S diffusion along the Σ17 (410)[001] symmetric tilt grain boundary in fcc Cu by RPBE (remark: the same calculation in r2SCAN missed its lab check) → activation energy for diffusion along [001] (including any defect formation energy) 0.51 eV, activation energy for diffusion along [14̄0] (including any defect formation energy) 1.17 eV
interfacial diffusion of O at the Cu(111)/TaN(0001) coincidence interface with N-terminated WC-type TaN, lattices matched 4:3 by surface cells, in-plane rotation 30°, TaN lattice strained to fit by -0.6% and -0.6% by r2SCAN meta-GGA (remark: this method missed its lab check; an idealized interface) → activation energy for diffusion along [1̄01] (including any defect formation energy) 0.77 eV, activation energy for diffusion along [12̄1] (including any defect formation energy) 0.77 eV, activation energy difference relative to bulk diffusion, along the easiest direction 0.18 eV, lowest grain-boundary diffusion activation energy relative to bulk, including the segregation energy -0.03 eV
N transport along the Σ9 (221)[11̄0] symmetric tilt GB in bcc Mo by DFT (PBEsol) (remark: the same calculation in r2SCAN missed its lab check) → activation energy for diffusion along [11̄0] (including any defect formation energy) 1.41 eV, activation energy for diffusion along [114̄] (including any defect formation energy) 2.22 eV, activation energy difference relative to bulk diffusion, along the easiest direction 0.62 eV, lowest grain-boundary diffusion activation energy relative to bulk, including the segregation energy -1.73 eV
diffusive transport of hafnium in the bulk of ruthenium by RPBE (remark: the same calculation in r2SCAN missed its lab check) → activation energy for diffusion (including any defect formation energy) 4.51 eV
Cl grain-boundary diffusion in fcc Rh along the Σ5 (310)[001] symmetric tilt boundary by RPBE (remark: the same calculation in r2SCAN missed its lab check; may depend on the cell's width) → activation energy for diffusion along [001] (including any defect formation energy) 1.24 eV, activation energy difference relative to bulk diffusion, along the easiest direction -1.36 eV, lowest grain-boundary diffusion activation energy relative to bulk, including the segregation energy -2.81 eV
diffusion of oxygen along a Σ7 (321)[1̄11] symmetrical tilt grain boundary in face-centered cubic iridium by RPBE (remark: the same calculation in r2SCAN missed its lab check) → activation energy for diffusion along [1̄11] (including any defect formation energy) 1.14 eV, activation energy for diffusion along [14̄5] (including any defect formation energy) 1.54 eV, activation energy difference relative to bulk diffusion, along the easiest direction -1.49 eV, lowest grain-boundary diffusion activation energy relative to bulk, including the segregation energy -2.63 eV
Si diffusion along the Σ5 (310)[001] symmetric tilt grain boundary in fcc Al by r2SCAN meta-GGA (remark: this method missed its lab check) → activation energy for diffusion along [001] (including any defect formation energy) 0.60 eV, activation energy for diffusion along [13̄0] (including any defect formation energy) 1.03 eV, activation energy difference relative to bulk diffusion, along the easiest direction -0.75 eV, lowest grain-boundary diffusion activation energy relative to bulk, including the segregation energy -1.03 eV
N diffusion along the coincidence interface of Rh(111) with TiN(001), lattices matched 16:11 by surface cells, in-plane rotation 4.3°, TiN lattice strained to fit by 2.4% and -0.8% by r2SCAN meta-GGA (remark: this method missed its lab check; an idealized interface) → activation energy for diffusion along [1̄01] (including any defect formation energy) 1.21 eV, activation energy for diffusion along [12̄1] (including any defect formation energy) 1.21 eV, activation energy difference relative to bulk diffusion, along the easiest direction -0.03 eV, lowest grain-boundary diffusion activation energy relative to bulk, including the segregation energy -1.21 eV
C diffusion along the Σ = 5 symmetrical [001] tilt boundary on the (310) plane in body-centred cubic W by r2SCAN meta-GGA (remark: this method missed its lab check) → activation energy for diffusion along [001] (including any defect formation energy) 2.00 eV, activation energy for diffusion along [13̄0] (including any defect formation energy) 2.06 eV, activation energy difference relative to bulk diffusion, along the easiest direction 0.39 eV, lowest grain-boundary diffusion activation energy relative to bulk, including the segregation energy -2.49 eV
O diffusion along the coincidence interface of Mo(110) with TiN(001), lattices matched 12:10 by surface cells, in-plane rotation 26.2°, TiN lattice strained to fit by -1.9% and -4.1% by RPBE (remark: the same calculation in r2SCAN missed its lab check; an idealized interface) → activation energy for diffusion along [1̄11] (including any defect formation energy) 1.18 eV, activation energy for diffusion along [11̄2] (including any defect formation energy) 1.18 eV
P diffusion along the coincidence interface of Ru(0001) with N-terminated TiN(111), matched at 16:13 surface cells, rotated by 13.9°, TiN strained by 0.3% and 0.3% by RPBE (remark: the same calculation in r2SCAN missed its lab check; an idealized interface) → activation energy for diffusion along [21̄1̄0] (including any defect formation energy) 2.05 eV, activation energy for diffusion along [011̄0] (including any defect formation energy) 2.05 eV, activation energy difference relative to bulk diffusion, along the easiest direction -1.31 eV, lowest grain-boundary diffusion activation energy relative to bulk, including the segregation energy -2.13 eV
C diffusion along the coincidence interface of Cu(001) with TiN(001), lattices matched 13:9 by surface cells, in-plane rotation 33.7°, TiN lattice strained to fit by 1.5% and 1.5% by r2SCAN meta-GGA (remark: this method missed its lab check; an idealized interface) → activation energy for diffusion along [110] (including any defect formation energy) 1.35 eV, activation energy for diffusion along [1̄10] (including any defect formation energy) 1.35 eV, activation energy difference relative to bulk diffusion, along the easiest direction 0.19 eV, lowest grain-boundary diffusion activation energy relative to bulk, including the segregation energy -1.25 eV